Calculated properties

| compound | system | theory | remark | C_Q(⁷⁵As) [MHz] |
|---|---|---|---|---|
| ZB GaAs | H_i–As_Ga complex, charge 0, spin 1/2, about C3v symmetry, nucleus: As with 3 Ga at 2.43 Å, 4.06 Å from the atom with the most spin | DD-PBE0 on HSE06 geometries | this charge is never the stable one; rough, as it's sensitive to the k-mesh | -28.9 |